First-principles data

Si dangling bond back-bonded to three Si atoms near the Al2O3/Si(001) interface, 0.9 Å into the Si from interface 1, the upper (001) face of Si against Al2O3, total charge 0, reaction: Si-H + NH3 → Si-NH2 + H2 by DFT-HSE06 (remark: one path at one site in one model; an end point may not be fully relaxed; more than one step, with one saddle converged; not checked against measurements) → activation energy of the reverse reaction 1.53 eV
missing O atom near the interface of Al-doped HfO2/SiO2 on an Si(001) substrate, 0.8 Å into the amorphous SiO2 from interface 2, the first interface of SiO2 with HfO2, total charge 0, reaction: Si-Si + H2 → Si-H + H-Si by DFT-HSE06 (remark: one path at one site in one model; an end point may not be fully relaxed; may include a change elsewhere in the stack; more than one step, with one saddle converged; the path dips below its end; not checked against measurements) → activation energy of the reverse reaction 2.83 eV
5-coordinated surface site of GaF3 (01-12), ligand transfer F* + SiCl4 → Cl* + SiFCl3, which hands Cl to a top Ga atom (originally bonded to 5 F; already with 1 Cl in place of as many F), 2.01 nm² supercell by RPBE//r2SCAN+rVV10 (remark: r2SCAN+rVV10 missed its lab check on barriers; a higher saddle may lie on the way; other bonds change too; the saddle covers only a later part of the step; the saddle covers only part of the step) → reverse activation barrier relative to the adsorbed products 0.60 eV
a Si dangling bond (backed by two Si and one Ge) near the interface of SiO2 on Si0.5Ge0.5(001) strained to Si, 0.8 Å into the Si0.5Ge0.5 from interface 2, total charge +1, reaction: Si-H + H in a bond of the channel → bare Si + H2 by DFT-r2SCAN (remark: one path at one site in one model; the same calculation in HSE06 missed its lab check) → activation energy of the reverse reaction 0.42 eV